lithium tantalum oxide (Li2TaO3) in C2/m
functional: r2SCAN shifted to the HSE06 gap
α_direct at λ = 589 nm: 13 per μm